Ag2Al3Y2 [C2/m, monoclinic] by PET-OMat-S (machine-learned potential) → mean atomic volume 20.7 Å³ per atom
Ag8Pb [I4/mmm, tetragonal] by vdW-DF2 → mean atomic volume 21.7 Å³ per atom
CaGa2GeO6 [R-3, rhombohedral] by r2SCAN → mean atomic volume 12.1 Å³ per atom
Ge4NiZr [P4/mmm, tetragonal] by MACE-MPA-0 (machine-learned potential) (remark: doubtful: it relaxed to a cell whose proportions differ from the given one's by over 8%) → mean atomic volume 18.6 Å³ per atom